First-principles data

At the HSE06+D3 level, HfI2 (space group P63/mmc) shows a ΔH$_f$ of -0.86 eV per atom.
At the HSE06 hybrid DFT level, (NO)(CO$_2$)(BF$_4$) (space group No. 8) shows a calculated band gap E$_g$ of 4.46 eV.
According to r2SCAN+U, Ag$_4$Co$_3$IrO$_8$ (space group No. 166) has a net magnetic moment μ of 0.00 μB per atom.
At the r2SCAN meta-GGA level, LaY3BiTe3 (space group Pm-3m) shows a hyperbolic window width ΔE of 0.00 eV, a C* value in CIELAB colour space of 8, a lightness index L* of 55, a CIELAB red–green component of -1, a CIELAB yellow-blue coordinate b* of -8 and a minimum plasma frequency over polarization directions of 4.59 eV.
At the r2SCAN+U level, Mg$_4$NiO$_5$ (space group No. 166) (temperature: 300) (remark: without scattering by spins) shows a largest eigenvalue of κ$_{lat}$ (r2SCAN+U, phonon BTE, T = 300 K) of 24.83 W m-1 K-1, an average κ$_L$ at 300 K without isotope scattering (r2SCAN+U, phonon BTE) of 22.95 W m-1 K-1, a κ$_{ph}$,a (300 K, r2SCAN+U BTE) of 24.83 W m-1 K-1, a lattice thermal conductivity along the b axis at 300 K (BTE, r2SCAN+U) of 24.83 W m-1 K-1 and a κ$_L$ along c at 300 K (r2SCAN+U, phonon BTE) of 13.50 W m-1 K-1.
At the r2SCAN+DMFT at 600 K with no U on the anions level, CuPtCrO$_4$ (space group No. 91) (double counting: following, bands: r2scan, kelvin: 600, wavelength: 633) shows an E$_g$ (paramagnetic, DMFT optics) of 1.2 eV, a R(633 nm) from DMFT of 36 %, an α$_{DMFT}$(λ = 633 nm) of 25.2 per μm, an optical absorption edge of the insulator at α = 5 μm⁻¹ from dynamical mean-field theory of 1.4 eV and an α$_{sol}$ (200 nm film, DMFT) of 68 %.
According to r2SCAN meta-GGA, TiPt$_5$Zn$_2$ (space group No. 123) has a volume of 14.6 Å^3/atom.
According to r2SCAN meta-GGA, NiGeO$_3$ (space group No. 148) has a ΔH$_f$ of -1.57 eV per atom.
According to r2SCAN meta-GGA, the (110) surface of Zr2OsPtSb2 (space group I-42d) has an ionisation energy of 4.12 eV.
According to r2SCAN meta-GGA, zinc nitride fluoride (space group No. 33) has a volume of 16.2 Å^3/atom.
At the r2SCAN meta-GGA level, ZrNb$_6$ (space group No. 148) shows a bulk modulus B$_0$ of 155 GPa.
According to r2SCANh, BeZnP$_4$ (space group No. 19) has a calculated direct band gap of 2.10 eV, a mass per unit volume of 3.05 g/cc and a decomposition energy ΔE$_d$ (compound minus competing phases) of 32 meV per atom.